Formula, Space group, Case, Theory, Remark, Result
Nb6NiCu(100) surface, I4/mmm, d_slab = 4.6 Å, DFT-r2SCAN, doubtful, density of states within about 0.2 eV of the Fermi level 0.986 states/eV per atom
Sc2PdAg, P4/mmm, "(110) surface, 9.4 Å film", DFT-PBEsol, -, density of states within about 0.2 eV of the Fermi level 0.898 states/eV per atom
Ta5Fe, P4/mmm, -, DFT-PBEsol, -, density of states within about 0.2 eV of the Fermi level 0.831 states/eV per atom; spin polarisation near the Fermi level 5.64 %; shear modulus (Hill average) 70.13 GPa; Young's modulus (Hill average) 189.8 GPa; elastic constant C11 306.1 GPa; elastic constant C12 184.3 GPa
HfGe2(110) surface, Cmcm, d_slab = 7.3 Å, DFT-HSE06, -, density of states within about 0.2 eV of the Fermi level 0.329 states/eV per atom
LaPtGe3(100) surface, P2/m, d_slab = 8.5 Å, DFT-r2SCAN, -, density of states within about 0.2 eV of the Fermi level 0.435 states/eV per atom
Ti4InC2P(11-20) surface, P-6m2, d_slab = 6.2 Å, DFT-PBEsol, -, density of states within about 0.2 eV of the Fermi level 0.633 states/eV per atom
SrAuBi2, -, "(100) surface slab, roughly 7 angstroms thick, using the ordered phase's crystallographic axes", DFT-r2SCAN, doubtful, density of states within about 0.2 eV of the Fermi level 0.603 states/eV per atom
HfRh2Al5, I4/mmm, -, DFT-HSE06, -, density of states within about 0.2 eV of the Fermi level 0.360 states/eV per atom
CrCoP(001) surface, Pnma, d_slab = 6.6 Å, DFT-r2SCAN, -, density of states within about 0.2 eV of the Fermi level 0.646 states/eV per atom; spin polarisation near the Fermi level -20.69 %; largest spin moment on one atom 3.582 μB
Y8Al, I4/mmm, -, DFT-PBEsol, -, density of states within about 0.2 eV of the Fermi level 1.626 states/eV per atom
Au2Cu8Ge(100) surface, C2/m, d_slab = 12.6 Å, DFT-PBEsol, -, density of states within about 0.2 eV of the Fermi level 0.354 states/eV per atom
CaPtAl, -, "(10-10) film, about 12 Å thick (on the ordered crystal's own axes), with Zr for the outermost Ca", DFT (LDA), -, density of states within about 0.2 eV of the Fermi level 0.610 states/eV per atom
NbMo2(10-10) surface, P-3m1, d_slab = 15.5 Å, DFT (LDA), -, density of states within about 0.2 eV of the Fermi level 0.711 states/eV per atom
WRh3(001) surface, Pmmn, d_slab = 14.2 Å, DFT-HSE06, -, density of states within about 0.2 eV of the Fermi level 0.706 states/eV per atom
W3CrB4(100) surface, Imm2, d_slab = 7.7 Å, DFT-PBEsol, -, density of states within about 0.2 eV of the Fermi level 0.670 states/eV per atom
Zr2Ti3RuN6(010) surface, C2/m, d_slab = 4.6 Å, vdW-DF-C09, -, density of states within about 0.2 eV of the Fermi level 0.819 states/eV per atom
HfTiMoNi, F-43m, "(110) surface, 6.6 Å film", DFT-r2SCAN, -, density of states within about 0.2 eV of the Fermi level 0.919 states/eV per atom
Hf2NiC(001) surface, Cmcm, d_slab = 10.1 Å, DFT-HSE06, -, density of states within about 0.2 eV of the Fermi level 0.296 states/eV per atom
Zr6SiSb2, P-62m, "(10-10) surface, 13.0 Å film", DFT-PBEsol, -, density of states within about 0.2 eV of the Fermi level 0.820 states/eV per atom
CaAg2GeSi(100) surface, I4mm, d_slab = 4.3 Å, DFT-HSE06, -, density of states within about 0.2 eV of the Fermi level 0.406 states/eV per atom
Fe5Co3(100) surface, I4/mmm, d_slab = 4.0 Å, WC, -, density of states within about 0.2 eV of the Fermi level 0.890 states/eV per atom; largest spin moment on one atom 2.734 μB
Ca5Zn4Ge, P4/mmm, -, r2SCAN+SOC, -, density of states within about 0.2 eV of the Fermi level 0.598 states/eV per atom
MgPt3, Pm-3m, -, DFT-HSE06, -, density of states within about 0.2 eV of the Fermi level 0.695 states/eV per atom; mean Fermi velocity 5.494 10⁵ m/s
PdGeBi, C2/m, "(100) surface, 17.5 Å film", TM, -, density of states within about 0.2 eV of the Fermi level 0.394 states/eV per atom